First-principles data

A lithium interstitial in α-NbO$_{2}$ (#88) was studied in DD-RSH-CAM, where its distance from the Li atom to its nearest neighbour, O (charge +1) equals 1.81 Å and its distance from the Li atom to its nearest neighbour, O (charge 0) equals 1.81 Å. the bond-breaking step HCOOH* → COOH* + H* on fluorine-precovered ruthenium (0001), 11.8 F nm⁻² (1.02 nm² surface supercell) was studied in rev-vdW-DF2 (remark: not checked against measurements), where its reaction energy (each species adsorbed separately) equals 1.00 eV.